First-principles data

| crystal | case | functional | remark | Ea,des of the gaseous product at 250 °C (Arrhenius) [eV] | base-10 logarithm of the product desorption rate constant in s⁻¹ at 250 °C |
|---|---|---|---|---|---|
| methylated amorphous SiO2 (a model of SiOCH), with 2.8 Si-CH3 and 1.4 OH per nm², carrying the product of O-H* + Ru(dmpd)2 → O-Ru(dmpd)* + Hdmpd | reaction Ru(dmpd)* + H2 → RuH* + Hdmpd, supercell area 1.45 nm², p_gas = 10 Pa | transition-state theory on rev-vdW-DF2//r²SCAN+rVV10 | not checked against measurements; one patch of a glass that a learned potential made; the precursor's own reaction is doubtful; the slab may have a lower form | 3.58 | -13.6 |